Simulation summary

## Sr2Pt4Al3Ge in P-4m2
r2SCAN meta-GGA results
Sr 4d projected DOS at the Fermi level (states/eV per Sr atom): 0.42
Pt 5d projected DOS at the Fermi level (states/eV per Pt atom): 0.28
Al 3p projected DOS at the Fermi level (states/eV per Al atom): 0.38
Ge 4s projected DOS at the Fermi level (states/eV per Ge atom): 0.031
Ge 4p projected DOS at the Fermi level (states/eV per Ge atom): 0.61

## LaGa2Al4 in Cmmm
r2SCAN meta-GGA results
plasma energy ħω_p: 5.42 eV
rms Fermi velocity ⟨v_F²⟩^(1/2): 6.64 ×10⁵ m/s
product of electrical resistivity ρ and carrier mean free path λ: 12.3 ×10⁻¹⁶ Ω m²
min. plasma freq.: 4.98 eV
ħω_p (max): 5.69 eV
best-axis ρλ: 11.8 ×10⁻¹⁶ Ω m²

## AgSb4Se7 in P-3m1
r2SCAN+rVV10 results
R(450 nm): 57 %
R(550 nm): 55 %
R(633 nm): 49 %
R(650 nm): 49 %

## Ba3MgW2O9 in C2
r2SCAN+U results
mean local plus induced spin moment per W atom: 1 Bohr magnetons

## ZrN in P6_3/mmc
r2SCAN meta-GGA results
worst-axis ρ_0λ: 29.7 ×10⁻¹⁶ Ω m²

## KTlIn2I8 in I-4m2
r2SCAN+rVV10 results
mean Bader atomic volume of potassium: 22.6 Å3
mean Bader atomic volume of thallium: 32.1 Å3
mean Bader atomic volume of indium: 21.7 Å3
mean Bader atomic volume of iodine: 54.7 Å3

## Mg3InSn in P2_1/m
r2SCAN meta-GGA results
ε_2^inter(3 eV): 7.2
ε_2^inter(5 eV): 1.3

## AgHgNpCl6 in P312
r2SCAN+rVV10 results
valence band effective density of states N_v at 300 K: 4.5e+20 cm⁻³
energy separation to the next valence band of the same spin: 0.07 eV
energy distance to the opposite-spin VBM: 1.33 eV

## GdTa7O19 in P-6c2
r2SCAN meta-GGA results
Pugh's ratio B/G: 3.81
longitudinal wave velocity: 5.64 km/s
transverse speed of sound: 2.49 km/s
Debye-averaged speed of sound: 2.81 km/s
Debye temp.: 361 K
minimum lattice thermal conductivity: 1.1 W/(m K)

## K2NaLiSe2 in Ibam
r2SCAN+rVV10 shifted to the HSE06 gap results
absorption threshold for vertical transitions at α = 1 μm⁻¹: 3.36 eV
calculated blueshift of the absorption onset from the bandgap: 0.05 eV
absorption threshold for vertical transitions at α = 10 μm⁻¹: 4.22 eV
direct optical absorption coefficient α at λ = 589 nm: 0.00 per μm
η_max of an ideal 0.5 μm thick solar cell (direct transitions only): 1.9 %

## La2Pt4Ga3Bi in P-4m2
r2SCAN meta-GGA results
calculated band gap: 0.00 eV

## Y2ZrPt9 in P4/mmm
r2SCAN meta-GGA results
G-modulus: 85.5 GPa
E-modulus: 225 GPa
ν: 0.31
ρ_calc: 16.6 g cm⁻³
bulk modulus −V(∂P/∂V): 201 GPa
elastic anisotropy index Aᵁ: 0.31

## BaPt2InSn in P4/nmm
r2SCAN meta-GGA results
unscreened intraband plasma energy: 4.25 eV
lowest unscreened intraband plasma energy over electric-field directions: 2.46 eV
lowest plasmon energy ħω_pl: 11.04 eV
plasmonic figure of merit −ε′/ε″ at 633 nm: 0.91
solar energy absorption of an opaque layer: 36 %
T_vis of a 10 nm film: 39 %

## Ca5Ga6O14 in Cmc2_1
r2SCAN meta-GGA results
G-modulus: 41.2 GPa
E-modulus: 109 GPa
ν: 0.33
ρ_calc: 4.13 g cm⁻³
bulk modulus −V(∂P/∂V): 106 GPa
elastic anisotropy index Aᵁ: 0.64

## Ca5Pt2Ga in I4/mcm
r2SCAN meta-GGA results
E_form: -0.76 eV per atom

## Sn2TeBr2 in R-3m
r2SCAN+rVV10 results
average partial charge on tin by Bader partitioning: 0.96 e
average partial charge on tellurium by Bader partitioning: -0.77 e
average partial charge on bromine by Bader partitioning: -0.58 e